Simulation summary

formula; symmetry; case; observed; theory; result
LuV2Fe10; Immm; -; -; DFT (PBE); largest spin moment on one atom 2.370 μB
NaMgBO3; C2/c; -; -; DFT (PBE); static dielectric constant 8.7
PdNiGe2; Pmn2_1; +3% axial strain along [010] at fixed cross-section; -; DFT (PBE); density of states within about 0.2 eV of the Fermi level 0.294 states/eV per atom
SnO2; P6222; -; SnO2 (tetragonal, P42/mnm): formation enthalpy = -580.7 kJ/mol (298 K); r2SCAN meta-GGA; formation energy -1.36 eV per atom